Calculated properties

DD-RSH-CAM gives Be2AsN3 [Cmc21] a calculated energy band gap of 5.90 eV. r2SCAN gives the barium ruthenium iron oxide Ba<sub>2</sub>RuFeO<sub>6</sub> [P4/mmm] (P4/mmm ordered phase, 33% dissimilar pairs) a volume per atom of 12.9 Å^3/atom. PBEsol gives the iron tin silicide Fe<sub>6</sub>SnSi [P4/mmm] (ε_[110] = +1.2%, uniaxial) a strain averaged over the two transverse directions of -0.529 %. MACE-MPA-0 (machine-learned potential) predicts that IrCo<sub>2</sub>AgAl<sub>4</sub> intermetallic [R-3m] has a stiffness matrix element C44 of 48.34 GPa, a Hill-averaged Poisson ratio of 0.341, a longitudinal sound speed in the polycrystalline material of 5.406 km/s, an isotropic aggregate V<sub>S</sub> of 2.654 km/s and an elastic Debye temperature θ<sub>D</sub> of 374.5 K. MS0 gives the cobalt gold silicide Co<sub>2</sub>Au<sub>5</sub>Si [Pbam] a net magnetic moment μ of 0.42 μB/atom. LDA predicts that Ta2CoAl4 [Cm] (remark: doubtful: it includes the strain energy of another functional's geometry) has a ΔH<sub>f</sub> of -0.20 eV atom⁻¹. HSE06 predicts that Ge<sub>2</sub>Bi<sub>2</sub>Te<sub>5</sub> [P1] (P1 ordered phase, 56% dissimilar pairs) has a density ρ of 6.658 g/cc, a mean nearest-neighbor separation of 2.839 Å, a unit cell dimension a of 7.537 Å, a b-axis length of 7.619 Å and a length of lattice vector c of 11.52 Å. Experiment gives Ge2Bi2Te5 (trigonal, P-3m1) a density of 7.244 g/cm³ (calculated from lattice parameters). rVV10 predicts that C20H20S2 [P-1] has a lowest q = 0 optical phonon frequency ν<sub>opt</sub> (minus sign if imaginary) of 46.46 cm^-1.